DFT results

- rearranged form of amorphous Al2O3 with OH, then modified (added HCl: 0.9 per nm²), recoil ejection of AlCl from the surface, kick along the outward normal to the group fragment of 1 Al and 1 Cl as a whole, which has 4 Al-O bonds to the surface and whose Al lies 2.50 Å below the highest atom, 1.11 nm² cell at 0 K, one trajectory after a recoil of 20.39 eV: r2SCAN molecular dynamics (remark: a learned potential made the glass) greatest force pulling the fragment of 1 Al and 1 Cl back 7.66 eV/Å, rise of the fragment of 1 Al and 1 Cl at the greatest force 1.38 Å, angle of its flight from the normal (as the fragment of 1 Al and 1 Cl comes clear) 8 degrees, kinetic energy of its lateral motion (as the fragment of 1 Al and 1 Cl comes clear) 0.06 eV, kinetic energy of its rotation and vibration (as the fragment of 1 Al and 1 Cl comes clear) 0.13 eV, kinetic energy of the slab (as the fragment of 1 Al and 1 Cl comes clear) 2.02 eV